Computed values

crystal	space group	case	method	remark	result
Ca3SeS2	P-3m1	Cl on S's site, in the growth that favours it most	r2SCAN with HSE06 band edges	-	formation energy at the VBM for charge state +1 -2.78 eV; formation energy at the VBM for charge state 0 0.28 eV
UMn2Si2	I4/mmm	(001) surface plane, outermost layer half a layer of U, subsurface Si	r²SCAN	-	out-of-plane displacement of outer uranium atoms (positive away from the slab centre) -0.36 Å
gallium nitride (GaN)	-	pair made of a Be substitutional on Ga and a Li substitutional on Ga	HSE	the host may rearrange around Be_Ga–Li_Ga(0)	net magnetic moment of the defect with charge 0 1 μB
okayamalite (Ca2SiB2O7)	-	O self-interstitial	HSE	-	(-1/-2) level relative to the valence band maximum 3.01 eV; (-1/-2) level's depth below the conduction band minimum 4.71 eV